DFT results

formula & case & method & result \\
\hline
gas-phase reaction Zr(N(CH3)2)4 + HOSiH2OSiH2OH → Zr(OSiH2OSiH2OH)(N(CH3)2)3 + HN(CH3)2 & path: proton relay through the neighboring OH; second reactant: a molecular model of a pair of neighbouring silanols; surface modeled: silica & ωB97X-D3(BJ) & ΔS‡(298 K, 1 bar) relative to separated reactants on the singlet surface -243.6 J/(mol K); ZPVE term in the enthalpy barrier for the singlet channel with respect to infinitely separated reactants 6.4 kJ/mol \\
gas-phase reaction Hf(CH3)2Cp2 + Si(NH2)4 → Hf(NHSi(NH2)3)(CH3)Cp2 + CH4 & second reactant: a molecular model of an amino group; surface modeled: silicon nitride & ωB97X-D3(BJ) & ΔS‡(298 K, 1 bar) relative to separated reactants on the singlet surface -204.6 J/(mol K); ZPVE term in the enthalpy barrier for the singlet channel with respect to infinitely separated reactants 1.5 kJ/mol \\
gas-phase oxidative addition Rh(acac)(cod) + HI → RhH(acac)(cod)I & acac: acetylacetonate, cod: 1,5-cyclooctadiene & ωB97X-D3(BJ) & ΔS‡(298 K, 1 bar) relative to separated reactants on the singlet surface -159.5 J/(mol K); ZPVE term in the enthalpy barrier for the singlet channel with respect to infinitely separated reactants 6.6 kJ/mol \\
gas-phase abstraction Ru(chd)(CO)3 + OH → Ru(cyclo[CH2CHCHCHCHCH])(CO)3 + H2O & chd: 1,3-cyclohexadiene & ωB97X-D3(BJ) & molar activation entropy from infinitely separated reactants along the doublet reaction path at 1 bar and 298 K -129.8 J/(mol K); ZPE correction to the doublet barrier height measured from the isolated reactants -3.1 kJ/mol \\